Calculated properties

Formula & Case & Theory & Remark & Phonon thermal conductivity kph at 300 K for a Casimir length of 20 nm [W/(m K)] & Phonon thermal conductivity kph at 300 K for a Casimir length of 100 nm [W/(m K)] & Phonon thermal conductivity kph at 300 K for a Casimir length of 1000 nm [W/(m K)] \\
\hline
4H-carborundum & I substituting for C, 4H polytype, hexagonal (h) C site, charge +3, no free-carrier scattering, 1e20 defects/cm³, averaged over directions & PBEsol (partly with r2SCAN force constants) + T-matrix and Boltzmann transport & the same calculation in r2SCAN missed its lab check on dopants that give free carriers; the defect's scattering is probably a little low; from a small supercell, whose images affect the defect strongly & 22.9 & 45.2 & 69.8 \\